Calculated properties

1. KNa3SiO4 [P-1]: DFT (r2SCAN) bulk modulus 58 GPa
2. YNb3O6 [P6322]: DFT (r2SCAN) bulk modulus 169 GPa
3. Cs5BiHfO3 [P21/m]: r2SCAN+rVV10 bulk modulus 21 GPa
4. Mg2As2O7 [P21/c]: DFT (LDA) bulk modulus 101 GPa
5. Pt8Ge [I4/mmm]: DFT (r2SCAN) bulk modulus 255 GPa
6. BiAlO4 [Cmmm]: r2SCAN+rVV10 bulk modulus 199 GPa
7. Li8Ti12B32Br [R-3m]: DFT (r2SCAN) bulk modulus 97 GPa
8. Ru2In3 [I4/mmm]: r2SCAN+rVV10 bulk modulus 140 GPa
9. Ta3CrC4 [Pm-3m]: DFT-PBEsol bulk modulus 323 GPa
10. TaBC [Cmcm]: DFT (r2SCAN) bulk modulus 313 GPa
11. Ca4Ni11FeO16 [P-1]: r2SCAN+U bulk modulus 173 GPa
12. CuAu4Be [P4/mmm]: DFT (r2SCAN) bulk modulus 152 GPa